Computed values

- CH2NCH adsorbed on Al/Ir-terminated IrAl(110): rev-vdW-DF2 shortest bond from adsorbate C to surface Ir 2.14 Å, shortest bond from adsorbate C to surface Al 2.52 Å, shortest bond from adsorbate N to surface Al 1.95 Å, longest C-H bond length within the adsorbate 1.10 Å, longest C-N bond length within the adsorbate 1.42 Å